Simulation summary

With BEEF-vdW, we obtain for BaPbIn4O8 [P2/m] (remark: doubtful: it includes the strain energy of another functional's geometry) an energy of mixing from PbIn2O4 and BaIn2O4 in the R-3m structure of -5.957 meV/atom.